r2SCAN+rVV10 predicts that ZrTiPd2Si4 [Pm] has a mean density of states in a window of roughly ±0.4 eV centred on EF of 0.415 states/eV per atom.
HSE06+D3(BJ) predicts that PtSn₂NbS₈ [P2/m, no. 10] has a mean density of states in a window of roughly ±0.4 eV centred on EF of 0.216 states/eV per atom.